Sc4TiSb5, (001) film, about 14 Å thick ({100} on the underlying cubic axes), with Y for the outermost Sc
functional: WC
computed band gap: 0.00 eV

cubic Ru2 V1 Zn1 (110) (space group Fm-3m), slab thickness = 4.2 Å
functional: PBEsol
computed band gap: 0.00 eV

NaLi2Ca6N3Te3 (space group C2/m)
functional: AM05
computed band gap: 0.32 eV

orthorhombic Ni1 Sc1 Si3 (space group Cmmm)
functional: HSE06
computed band gap: 0.00 eV